compound; space group; case; method; remark; result
Ba2Mg4SbAsBi2; Cm; -; GAM; doubtful: the gap is so narrow that the bands may be inverted; effective mass of electrons 0.05 mₑ
tetragonal ZrNb4Mn5; #123; (101) face, 6.0 Å thick; DFT-PBEsol; -; "nearest-neighbor distance averaged over all atoms 2.548 Å; slab thickness between the outermost nuclei 5.956 Å; shortest interatomic distance d_min 2.370 Å"
HfZr2Rh3; -; (001) film, approximately 15 Å thick, indexed in the ordered unit cell, with Ni on the outermost Rh sites; DFT-PBEsol; -; vacuum work function 3.53 eV
BaSbSe2F; P21/c; sheet, 2 layers; HSE12+SOC; -; calculated energy gap 2.05 eV
trigonal ordered Sn0.1875Ge0.6875Si0.125; #156; indium replacing tin (site 1 of 3), 1 out of 9; DFT-HSE06; doubtful; "net spin magnetization integrated over the cell 0.500 μ_B; largest single-site spin moment (m_max) 0.033 μ_B"
NiPd7Cu2; Amm2; -; DFT-HSE06; -; calculated energy gap 0.00 eV
tetragonal LiAlSe2; #122; neutral selenium vacancy defect, supercell size: 32 atoms, reference: pure elements; DFT-PBEsol; -; defect formation enthalpy ΔH_f 3.13 eV
hexagonal Zr3Rh2AuAl3; #189; -; DFT-r2SCAN; -; DOS near E_F (about ±0.2 eV) 0.329 states/eV per atom
tetragonal SrPdAuAs2; #129; (100) face, 6.7 Å thick; PET-MAD-S 1.6 (machine-learned potential); -; surface energy σ 0.68 J m⁻²
monoclinic Y4SbAsSe2; #10; gallium replacing arsenic, 1 out of 4; DFT-r2SCAN; -; "a 7.212 Å; lattice parameter b 4.179 Å; cell length c 7.269 Å; average distance from the dopant site to its 6 nearest neighbors 2.870 Å; ΔV/V (per-atom volumes) 0.608 %"
trigonal CsCaInBr6; #149; potassium replacing cesium, 1 out of 6; DFT-HSE06; -; substitution energy E_sub 0.33 eV
rhombohedral BaAuO2; #166; (11-20) face, 6.3 Å thick; BEEF-vdW; -; vacuum work function 4.64 eV
Ga6P2As3Sb; Pmm2; neutral P interstitial, 24-atom cell, from the pure elements; r²SCAN+D3(BJ); -; defect formation enthalpy ΔH_f 3.17 eV
K2AgAuSeS; Cm; -; TM; -; E_form -0.62 eV/atom
skutterudite BaFe4Sb12; -; neutral antimony vacancy defect, periodic cell with 34 atoms; AM05; -; "DOS near E_F (about ±0.4 eV) 0.804 states/eV per atom; degree of spin polarisation around E_F -23.62 %; net spin magnetization integrated over the cell 3.732 μ_B; largest single-site spin moment (m_max) 1.799 μ_B"
orthorhombic Fe2Ni; #62; (100) face, 10.0 Å thick; DFT-r2SCAN; -; "nearest-neighbor distance averaged over all atoms 2.427 Å; slab thickness between the outermost nuclei 8.979 Å; shortest interatomic distance d_min 2.358 Å"
AgAuCl4; -; neutral chlorine vacancy defect (1-fold site) in a sheet, supercell size: 36 atoms, reference: pure elements; r²SCAN+D3(BJ)-ATM; doubtful: it includes the strain energy of another functional's geometry; defect formation enthalpy ΔH_f 1.71 eV
rhombohedral Ca2Rh3Zn; #166; neutral calcium vacancy defect, periodic cell with 24 atoms; DFT-PBEsol; -; DOS near E_F (about ±0.4 eV) 0.984 states/eV per atom
tetragonal ordered Cu4Si0.5Ge0.5; #83; -; r²SCAN-L; -; E_form 0.02 eV/atom
rhombohedral In3Ga3PAs5; #146; -; DFT-PBEsol; -; E_form -0.22 eV/atom
Ti2TaNb8; -; (001) film, about 12 Å thick (on the ordered crystal's own axes), with Zr for the outermost Nb; DFT-PBEsol; -; "nearest-neighbor distance averaged over all atoms 2.715 Å; thickness between the outermost atoms 11.63 Å; nearest-neighbor distance between a substituted site and the rest of the film 2.804 Å"
orthorhombic MgYAl4; #71; (100) face, 8.9 Å thick; DFT-r2SCAN; -; "nearest-neighbor distance averaged over all atoms 2.794 Å; slab thickness between the outermost nuclei 6.969 Å; shortest interatomic distance d_min 2.647 Å"
tetragonal MgTi2Pd9; #123; neutral palladium vacancy defect (site 1 of 4), periodic cell with 48 atoms; DFT-PBEsol; -; DOS near E_F (about ±0.4 eV) 0.585 states/eV per atom
orthorhombic Mg2RhNiSb2; #72; (010) face, 6.2 Å thick; DFT-r2SCAN; -; vacuum work function 3.98 eV